| formula | system | method | remark | result |
|---|---|---|---|---|
| Si-H/NH-terminated β-Si3N4(0001) (6.0 and 6.0 nm⁻², respectively) | reaction Si-H* + BuSH → Si-SBu* + H2 (BuSH = butanethiol), 1.50 nm² cell | r2SCAN+rVV10 | not checked against measurements | ΔE_rxn (separated reactants → adsorbed products) -0.75 eV; ΔE, separated reactants → separated products -0.69 eV; byproduct desorption energy, E_des 0.06 eV |
| the reaction RuCp2* + H* → Ru(Cp)* + CpH* on Al-terminated RuAl(100) | - | RPBE//rev-vdW-DF2 | this method puts whole depositions too far uphill | energy change of the surface reaction, each species adsorbed on its own -1.42 eV |